- scission of the Si-N bond of Si(OH)3-NHSi(OH)3 (a Si3N4 model cluster) by H2PO4⁻ in aqueous solution, with 3 extra explicit water molecules and 1 M etchant, via an associative route: r²SCAN-D4/SMD//B3LYP-D4 (remark: this method missed its lab check) reactant-complex free energy at 25 °C, referenced to the free reactants -21.4 kJ/mol, ΔG‡(TS1) vs. separated reactants (Si–O formation, 25 °C) 35.1 kJ/mol, ΔG(INT) vs. separated reactants (adduct, 25 °C) -9.6 kJ/mol, ΔG of TS2 vs. separated reactants (Si–N cleavage, 25 °C) -1.2 kJ/mol, Gibbs free energy of the product complex relative to the separated reactants at 25 °C -57.4 kJ/mol
- aqueous cleavage of the Zn-O bond of Zn(OH)(H2O)2-OZn(OH)(H2O)2 (a cluster model of an oxide of In, Ga, Zn or Sn, such as IGZO or ITO) by two HF, via initial addition of the incoming ligand to the metal, 1 M etchant as a preformed complex, 3 added explicit waters: ωB97M-V/SMD//B3LYP-D4 (remark: this method missed its lab check; includes the metal's uptake of water; the metal may hold too few waters; forms with a further bridge, which can be much lower, were left out) reactant-complex free energy at 25 °C, referenced to the free reactants -70.5 kJ/mol, ΔG‡(TS1) vs. separated reactants (Zn–F formation, 25 °C) -56.5 kJ/mol, free energy of intermediate 1 (bond not yet cleaved, new ligand other than water bound to the metal) at 25 °C with respect to the separated reactants -81.1 kJ/mol, G$_{rel}$(TS2) at 25 °C (Zn–F bond making, isolated reactants = 0) -57.8 kJ/mol, Gibbs free energy change at 25 °C from the separated reactants to the second intermediate, with the bond intact and a new non-water ligand on the metal center -82.0 kJ/mol, relative Gibbs energy of the third transition state (hydrogen transfer, 25 °C, separated reactants = 0) -44.8 kJ/mol
- aqueous-phase oxidation of SiH-Si at its Si-Si bond (corner site, H-passivated Si10 cluster, (111) model) by H$_{2}$O$_{2}$ with HCl, +3 explicit H2O, [preassociated etchant] = 1 M, one-step oxidation: ωB97M-V/SMD//B3LYP-D4 (remark: this method missed its lab check) reactant-complex free energy at 25 °C, referenced to the free reactants 30.6 kJ/mol, ΔG‡ relative to separated reactants for 2 Si-O bonds forming, Si-Si bond breaking, O-O bond breaking and 2 H transfers, 25 °C 131.4 kJ/mol, Gibbs free energy of the product complex relative to the separated reactants at 25 °C -440.8 kJ/mol
- the aqueous cleavage of the Si-N bond of SiF3-N(SiH3)2 (a cluster model of silicon nitride) by acetic acid, 3 further explicit waters, etchant at 1 mol/L, associative path: ωB97M-V/C-PCM//B3LYP-D4 (remark: this method missed its lab check) reactant-complex free energy at 25 °C, referenced to the free reactants 36.5 kJ/mol, Gibbs energy change from the separated reactants to the first intermediate (adduct) at 25 °C 20.9 kJ/mol, G$_{rel}$ of intermediate 2 (adduct, 25 °C, reference: reactants at infinite separation) 23.8 kJ/mol, G(TS3, 2 H transfers) − ΣG(isolated reactants) at 25 °C 55.7 kJ/mol, Gibbs energy of the third reaction intermediate (adduct) minus the summed Gibbs energies of the individual reactants at 25 °C 17.1 kJ/mol, Gibbs energy of the fourth transition state relative to the separated reactants (Si-O forms and 3 H transfers, 25 °C) 45.8 kJ/mol
- the aqueous cleavage of the Si-Ge bond of SiH(GeH3)(OH)-GeH3 (a cluster model of SiGe) by F⁻ with NH4⁺, 3 further explicit waters, etchant at 1 mol/L, its parts already together, associative path: r²SCAN-D4/SMD//B3LYP-D4 (remark: this method missed its lab check) reactant-complex free energy at 25 °C, referenced to the free reactants 12.5 kJ/mol, Gibbs energy change from the separated reactants to the first intermediate (adduct) at 25 °C 34.3 kJ/mol, ΔG of TS2 vs. separated reactants (Si–Ge cleavage, 25 °C) 48.4 kJ/mol, Gibbs free energy of the second intermediate (bond cleaved, new group on the central atom) relative to the separated reactants at 25 °C 32.1 kJ/mol, relative Gibbs energy of the third transition state (hydrogen transfer, 25 °C, separated reactants = 0) 22.5 kJ/mol, Gibbs free energy of the product complex relative to the separated reactants at 25 °C -54.3 kJ/mol
- Ge–Si bond cleavage in GeH$_{2}$F-SiH$_{3}$ (a cluster model of SiGe) by HF in aqueous solution, 3 extra explicit H2O, [etchant] = 1 M, direct route, no adduct: DLPNO-CCSD(T)/CBS//B3LYP-D4 plus ωB97M-V/SMD solvation (remark: this method missed its lab check) reactant-complex free energy at 25 °C, referenced to the free reactants 26.6 kJ/mol, transition-state free energy at 25 °C for germanium–fluorine bond formation, germanium–silicon bond cleavage and 3 hydrogen transfers, referenced to infinitely separated reactants 174.3 kJ/mol, Gibbs free energy of the product complex relative to the separated reactants at 25 °C 5.6 kJ/mol
- aqueous oxidation of the Si(OH)$_{2}$-Si back bond at an edge site of an H-capped Si10 cluster modelling silicon (100), by H$_{2}$O$_{2}$ with HF, +3 explicit H2O, [preassociated etchant] = 1 M, stepwise oxidation: ωB97M-V/SMD//B3LYP-D4 (remark: this method missed its lab check) reactant-complex free energy at 25 °C, referenced to the free reactants 11.7 kJ/mol, ΔG(INT) vs. separated reactants (adduct, 25 °C) 67.8 kJ/mol, relative Gibbs energy of TS2 at 25 °C (forming Si–O, breaking Si–Si and O–O, 2 H transfers, separated reactants = 0) 85.6 kJ/mol, Gibbs free energy of the product complex relative to the separated reactants at 25 °C -510.0 kJ/mol